DFT results

Ba<sub>5</sub>SrSO<sub>5</sub> (Cm, #8) by PBEsol -> energy relative to the composition-weighted average of Ba<sub>5</sub>SrO<sub>6</sub> and Ba<sub>5</sub>SrS<sub>6</sub> in their C2/m forms 55.50 meV atom⁻¹